Calculated properties

* Sb2Te3 (No. 43), Pb_Sb defect, on 1 of 12 sublattice sites: r2SCAN (remark: doubtful: the cells may differ in a second way, such as a distortion that only some of them made, so their differences needn't come from the stated change) substitution energy E_sub -0.6 eV